DFT results

HISS gives an As-on-Al substitution in AlN (aluminum nitride) (net spin 0 μB at charge 0 and 1 μB at charge -1) (remark: one charge is never the lowest (negative U); such values missed their lab check) a relaxation energy (charge 0, from the geometry of charge -1) of 1.81 eV, a Huang Rhys factor (charge 0, from the geometry of charge -1) of 37, an effective phonon energy (charge 0, along the 0/-1 configuration coordinate) of 45 meV, a relaxation energy (charge -1, from the geometry of charge 0) of 1.63 eV, a Huang Rhys factor (charge -1, from the geometry of charge 0) of 47 and an effective phonon energy (charge -1, along the 0/-1 configuration coordinate) of 32 meV.
r²SCAN+rVV10 gives an antiparallel bilayer of GaSe-type AlTe with its upper layer shifted 7/12 of the cell's long diagonal from AbbA AccA stacking (sites lettered from the bottom, anions in capitals, AbbA BaaB is at 1/3) (remark: not checked against measurements) an energy relative to AbbA BaaB stacking of 11.54 meV per unit cell and an interlayer spacing between the facing atomic planes of 3.675 Å.
rev-vdW-DF2 gives on-surface decomposition of Al(CH3CH(CH2)CH3)2(CH2CHCH2)* to Al(CH3CH(CH2)CH3)(CH2CHCH2)* and CH3CH(CH2)CH3* on the NiAl(100) face in its Al termination a Al-C distance in the transition state (breaking bond) of 2.68 Å, a magnitude of the transition state's imaginary frequency (rigid slab) of 62 cm-1 and a zero-point correction to the forward barrier of 0.04 eV.
HSE06 on r²SCAN geometries gives an In atom (bonded to 6 O; 3.05 Å from the defect) at interstitial H (charge -1; as a hydroxyl; nearest metals In at 2.4 Å, In at 2.5 Å, Zn at 2.6 Å, Zn at 2.8 Å and In at 3.0 Å) in amorphous indium-zinc oxide (1:3 In:Zn) (remark: such values missed their lab check, which had only other elements; a learned potential made the glass; it may ionize in a larger cell; metals trap two of the electrons, and in HSE06 such forms are almost never as stable as charge +1) a quadrupole coupling C_Q of ¹¹⁵In of 211 MHz.
HSE06 on r²SCAN geometries predicts that an O atom (bonded to 1 In and 2 Ga; 3.96 Å from the defect) at an O vacancy (charge 0; the missing O was bonded to 2 In and 1 Ga; nearest metals In at 1.6 Å, Ga at 1.7 Å, In at 2.2 Å, In at 3.1 Å and Zn at 3.5 Å) in a-InGaZnO (In:Ga:Zn = 3:1:1) (remark: such values missed their lab check; a learned potential made the glass) has a quadrupole coupling C_Q of ¹⁷O of 3.58 MHz.
r²SCAN+rVV10 gives a C atom (bonded to 3 H and N; one of 3 alike) of intact adsorbed AlH3(NMe3) on hydroxylated α-Al2O3(0001), with 15.3 bridging OH per nm² (coverage 0.73 per nm²) a shortest bond length C-H of 1.09 Å, a longest bond length C-H of 1.10 Å, a bond length C-N of 1.47 Å and a height above the adsorbate-free surface's top heavy atom of 4.8 Å.
r²SCAN with semicore states predicts that a Zn atom (bonded to 4 O at 1.96 to 2.00 Å) in a-InGaZnO (In:Ga:Zn = 5:1:3) (defect-free, quenched sample 6) (remark: such values missed their lab check; a learned potential made the glass) has a quadrupole coupling C_Q of ⁶⁷Zn of 32.8 MHz.
r²SCAN on HSE06 geometries gives N on P's site next to Si on Ga's site in zinc-blende GaP (space group F-43m) (charge 0, spin 1/2, about Cs symmetry, nucleus: Ga with 4 P at 2.36 to 2.38 Å, 7.37 Å from the atom with the most spin, mean of 2 alike) (remark: probably depends on the cell's size) a net spin on the atom (in its Voronoi cell) of 0.016 electrons.